Calculated properties

| formula | space group | system | theory | remark | result |
|---|---|---|---|---|---|
| AuGaS₂ | #9 | - | HSE06 hybrid DFT | - | shortest interatomic distance 2.295 Å |
| Fe₂PdNi₂(100) surface | #127 | 6.7 Å film | DFT (PBEsol) | - | workfunction 4.5 eV |
| In5P3S3 | Pm | Pb substituting for In (next to 1 P and 3 S), 1 in 15 | DFT (PBEsol) | doubtful: the moment doesn't fit the electron count, so bands are partly filled on this k-mesh | computed widest band gap in the vicinity of the Fermi level 0.367 eV; computed E_LUMO − E_HOMO 0.000 eV |
| Hf₃Ir₂CuAl₃ | #157 | In substituting for Ir, 1 in 6 | DFT (PBEsol) | - | density of electronic states g(E) within roughly 0.4 eV on either side of the Fermi level 0.405 states/eV per atom |